Calculated properties

m-HfO₂, vacancy on the hafnium sublattice paired with interstitial lithium (V_Hf–Liᵢ), charge -1, atom: Hf with 6 O at 2.04 to 2.21 Å, 3.7 Å from the defect; r²SCAN; net Bader charge on Hf in the ground state 2.61 e; defect-induced change in the Bader charge on hafnium -0.04 e